Computed values

compound, symmetry, system, theory, remark, result
HgZnS2, R3m, "(11-20) surface, 4.0 Å film", PBE+U, doubtful: it includes the strain energy of another functional's geometry, surface energy 0.16 J/m²
InF3, R-3c, "neutral F vacancy, 32-atom cell, In-rich", revTPSS, doubtful: it includes the strain energy of another functional's geometry, formation energy 1.52 eV